cubic rubidium fluoride(001) surface (Fm-3m), d_slab = 8.2 Å by HSE06@PBE => ionization potential 7.45 eV
rhombohedral GeSb2SeTe3 (R3m), nanosheet, layer number N = 1 by r2SCAN => E_vac − E_CBM 4.65 eV
Pb4TeSe3 (Pm-3m) by PBE => V/N 31.5 Å3/atom
dhcp cobalt by r2SCAN => mean density of states in a window of roughly ±0.2 eV centred on EF 0.681 states/eV per atom, average Fermi velocity 4.018 10⁵ m/s, near-EF spin polarization -63.02 %, maximum spin magnetic moment on a single atom 1.824 μ_B; vs observed: Co (phase not stated): ordered moment 1.71 μB (for Co, spin moment, 3d plus 4s, neutron diffraction)
tetragonal tungsten trioxide (P4/ncc), substitutional tantalum on the tungsten site, substitution level 1/8 by PET-OMAD-S (machine-learned potential) => substitution energy -0.90 eV
orthorhombic Ag2PAs2Br (Pmn21) by PBE => mean density of states in a window of roughly ±0.4 eV centred on EF 0.367 states/eV per atom
Ta2NbC3 (C2/m), B substituting for C (site 2 of 2), 1 in 15 by PBEsol => a 5.448 Å, unit cell dimension b 9.448 Å, c-axis length 3.146 Å, average distance from the dopant site to its 6 nearest neighbors 2.245 Å, ΔV_atom/V_atom 0.538 %
GaAs, (110) film, about 8 Å thick, with P for the outermost As by PBE => ionization potential 5.14 eV
monoclinic YGa3Sc6N10 (Pm) by PET-MAD-S 1.6 (machine-learned potential) => formation energy -1.52 eV per atom
WGe2 (I4/mmm), (110) surface, 9.4 Å film by RPBE => work function 4.07 eV
In2GaN3 (P3m1), Pb substituting for In (site 4 of 4), 1 in 12 by r2SCAN (remark: doubtful: it includes the strain energy of another functional's geometry) => substitution energy 2.27 eV
tetragonal ordered In0.4Al0.6As(100) surface (I-4m2), d_slab = 4.1 Å by PBEsol => E_vac − E_CBM 3.75 eV
SnSi3O8 (C2/m) by PBE => computed band-gap energy 3.12 eV
rhombohedral AuCrS2(11-20) surface (R-3m), d_slab = 7.1 Å by r2SCAN => ionization potential 5.65 eV
iron, slab cut parallel to the (110) plane, about 11 Å thick, with palladium in place of the outermost iron by PBEsol (remark: doubtful) => work function 4.80 eV
monoclinic Cd4P6ICl (C2) by PBEsol (remark: doubtful: differences from other cells or methods may come from unequal k-meshes, smearings or other settings) => static εr 16.6
monoclinic Ga2Al3As4Sb (Cm), substitutional cadmium on the gallium site (site 1 of 2), substitution level 1/6 by PBE => a 7.159 Å, unit cell dimension b 4.135 Å, c-axis length 17.21 Å, average distance from the dopant site to its 4 nearest neighbors 2.630 Å, ΔV_atom/V_atom 1.000 %
monoclinic WMoS2Se2 (Pm), nanosheet, 2L by MS2 (remark: doubtful) => E_vac − E_CBM 3.63 eV
orthorhombic Hf2CN (Pmmn) by PBE => V/N 12.1 Å3/atom
orthorhombic TiGeO4(010) surface (Cmmm), d_slab = 6.5 Å by MACE-MPA-0 (machine-learned potential) => E_surf 0.58 J m-2
tetragonal Y2AuCuSb4 (P-4m2), neutral copper antisite on the yttrium site, 32-atom host supercell by PBEsol => mean density of states in a window of roughly ±0.4 eV centred on EF 0.346 states/eV per atom
β-beryllium oxide, substitutional nitrogen on the oxygen site, 6.25% N doping by LDA => M_tot per cell 1 μ_B, maximum spin magnetic moment on a single atom 0.679 μ_B
Ta2Mo2CN (I-4m2) by PBEsol => mean density of states in a window of roughly ±0.2 eV centred on EF 0.453 states/eV per atom, Voigt–Reuss–Hill shear modulus 158.8 GPa, Young's modulus E in the Hill approximation 401.3 GPa, C11 594.3 GPa, C12 120.5 GPa, C13 174.7 GPa
orthorhombic aluminum phosphide (Imm2), substitutional arsenic on the phosphorus site, doped at 1 in 16, biaxially strained by -1% in the (110) plane by PBE (remark: doubtful: it includes the strain energy of another functional's geometry) => substitution energy 0.40 eV